DFT results

ordered SiTe0.5S0.5 (P1), temperature: 300 by r²SCAN+rVV10 → c-axis lattice thermal conductivity at 300 K from the Boltzmann transport equation with r2SCAN 0.94 W/(m K)
MnIrSn(001) surface (Cmcm) by DFT (r2SCAN) → γ_surf 1.30 J/m2
LaYO2(O2) (Cm), temperature: 300 by hybrid DFT (HSE06) → BTE-predicted c-direction phonon thermal conductivity κph at 300 K in HSE06 5.93 W/(m K)
Sc6ZrN7 (I4/mmm) by DFT (r2SCAN) → r2SCAN square-wire resistivity ρ (w = 8 nm, T = 300 K) 44.2 μΩ-cm
IrCuSb (P63/mmc) by r²SCAN+rVV10 → average volume per atom 16.1 Å³ per atom
Nb3Sb2Te5 (I-43m) by r²SCAN+rVV10 → theoretical density 8.06 g/cm3, energy above the convex hull of competing phases -22 meV/atom, atomization energy per atom 4.34 eV atom⁻¹
Mg3NiO4 (P4/mmm), temperature: 300, grain: 20 by Boltzmann equation in PET-OMat, on a structure that the potential relaxed and DFT didn't → ratio of coherences' conductivity κC to total lattice thermal conductivity at 300 K (Boltzmann equation, machine-learned force field) 2.04 %, MLIP-BTE ratio of four-phonon to total scattering for heat-conducting modes at T = 300 K 6.2 %, mean free path above which phonons carry half of the heat at 300 K (Boltzmann transport, machine-learned potential) 56.3 nm, κ_lat (a axis, 300 K, MLIP-BTE) 26.27 W/(m K), lattice thermal conductivity along the b axis at 300 K from the Boltzmann transport equation with a machine-learning potential 26.27 W/(m K), lattice contribution to the c-axis thermal conductivity at 300 K from Boltzmann transport theory with a machine learning potential (MLP) 21.07 W/(m K)
CsAsTe(114) surface (P-421c) by r²SCAN+rVV10 → γ_surf 0.23 J/m2
BeSnAs2 (I-42d), temperature: 300 by Boltzmann equation in PET-MAD, on a structure that the potential relaxed and DFT didn't → ratio of coherences' conductivity κC to total lattice thermal conductivity at 300 K (Boltzmann equation, machine-learned force field) 0.42 %, MLIP-BTE ratio of four-phonon to total scattering for heat-conducting modes at T = 300 K 6.8 %, mean free path above which phonons carry half of the heat at 300 K (Boltzmann transport, machine-learned potential) 263.8 nm, κ_lat (a axis, 300 K, MLIP-BTE) 26.07 W/(m K), lattice thermal conductivity along the b axis at 300 K from the Boltzmann transport equation with a machine-learning potential 26.07 W/(m K), lattice contribution to the c-axis thermal conductivity at 300 K from Boltzmann transport theory with a machine learning potential (MLP) 24.01 W/(m K)
Li2Ca8O9 (R-3m) by DFT (r2SCAN) → net magnetization 0.00 μB per atom
CuHgZnGaTe4 (I-4) by DFT (r2SCAN) → net magnetization 0.00 μB per atom
MgHf2N3 (P63/mmc) by DFT (r2SCAN) → average volume per atom 11.5 Å³ per atom
CsTa6S8 (P-6) by DFT (PBEsol) → average volume per atom 17.9 Å³ per atom
Si3H4 (P21), no spin by DFT (r2SCAN) → average volume per atom 15.8 Å³ per atom
Cs3AsTe3 (P213) by r²SCAN+rVV10 → average volume per atom 48.7 Å³ per atom
chalcopyrite CuAlTe2 by DFT (r2SCAN) → theoretical density 5.24 g/cm3, atomization energy per atom 3.43 eV atom⁻¹; vs experimental value: density 5.5 g/cm³ (chalcopyrite)
Sc3TiN4 (Cmmm), (201) surface by DFT (r2SCAN) → WF 2.49 eV
alpha-AlF3, temperature: 300 by DFT (r2SCAN) → c-axis lattice thermal conductivity at 300 K from the Boltzmann transport equation with r2SCAN 25.59 W/(m K); vs experimental value: AlF3 (phase not stated): thermal conductivity 0.31 W/(m K) (cross-plane, 0.194-0.544 um film on sapphire)
NH4LiSeO4 (Pna21) by r²SCAN, averaged at 300 K, over all directions → direction-averaged hole mass 11.73 m0
wurtzite AlP (P63mc), carriers: electrons by PBEsol, with HSE06's band energies → electron mobility μe along the most favorable axis, from full electron–phonon matrix elements 400 cm²/Vs, μn in the basal plane of a hexagonal, trigonal or tetragonal structure 400 cm²/Vs, electron mobility along [001] (tetragonal) or [0001] (trigonal or hexagonal) 130 cm²/Vs, weighted electron mobility μ(m*_DOS/me)^(3/2) 330 cm²/Vs, momentum relaxation time τm of electrons 57 fs, magnitude of the Seebeck coefficient at an electron concentration of 10¹⁸ cm⁻³ in that model 440 uV/K
InGaAl2Bi3As (Cm) by DFT (r2SCAN) → formation energy per atom -0.12 eV atom⁻¹
YCuO2 (R-3m), temperature: 300 by Boltzmann equation in PET-MAD, on a structure that the potential relaxed and DFT didn't → ratio of coherences' conductivity κC to total lattice thermal conductivity at 300 K (Boltzmann equation, machine-learned force field) 0.52 %, MLIP-BTE ratio of four-phonon to total scattering for heat-conducting modes at T = 300 K 16.7 %, mean free path above which phonons carry half of the heat at 300 K (Boltzmann transport, machine-learned potential) 136.3 nm, κ_lat (a axis, 300 K, MLIP-BTE) 19.57 W/(m K), lattice thermal conductivity along the b axis at 300 K from the Boltzmann transport equation with a machine-learning potential 19.57 W/(m K), lattice contribution to the c-axis thermal conductivity at 300 K from Boltzmann transport theory with a machine learning potential (MLP) 24.75 W/(m K)
TiVTc4 (P4/mmm), spin-orbit: if heavy by anisotropic Eliashberg theory in r²SCAN → anisotropic Migdal–Eliashberg critical temperature Tc (r²SCAN, SOC-corrected where applicable) 1.9 K
Pb3HfSn2O9 (P-3) by r²SCAN+rVV10 → theoretical density 7.97 g/cm3, energy above the convex hull of competing phases 66 meV/atom, atomization energy per atom 5.25 eV atom⁻¹